carbon dangling bond (three silicon neighbors) with added hydrogen near the interface between SiO₂ and the polar faces of 4H-SiC (model 4), in the 4H-SiC, 0.9 Å away from interface 2 with SiO₂, C face (0001̄) / r2SCAN meta-GGA (remark: one site in one model; a lower structure may be missing; the same calculation in HSE06 missed its lab check) / reaction energy ΔE for passivation with H₂ molecules as the atom reservoir (ΔE < 0 if exothermic, EF at midgap in 4H-SiC): -1.99 eV
an O dangling bond (backed by one Ge) with added H near the interface of GeO2 on Ge(111), 5.3 Å into the amorphous GeO2 from interface 2 / r2SCAN meta-GGA (remark: one site in one model; a lower structure may be missing; not checked against measurements) / ΔE_rxn for passivation (ref. molecular H₂, EF at Ge midgap, neg. = exothermic): -1.99 eV
N on O's site with added H near the interface of amorphous SiO₂ on amorphous InGaZnO₄ (model 2), in the amorphous InGaZnO₄, 3.5 Å away from interface 2 / HISS (remark: one site in one model; includes a wider rearrangement of the stack; not checked against measurements) / ΔE of the passivation reaction with H₂ molecules as reference, EF = midgap of a-InGaZnO₄ (ΔE < 0 exothermic): -1.88 eV
regular Si-Si bond with 2 added H atoms near the SiO₂/Si₀.₅Ge₀.₅(001) interface, Si₀.₅Ge₀.₅ strained to Si, within Si₀.₅Ge₀.₅, 1.6 Å from interface no. 1 / HISS (remark: one site in one model; includes a wider rearrangement of the stack; its depth differs with its charge; not checked against measurements) / energy of reaction for passivation, with the atomic chemical potential fixed by H₂ molecules and EF at the centre of the Si₀.₅Ge₀.₅ band gap (negative if energy is released): 0.01 eV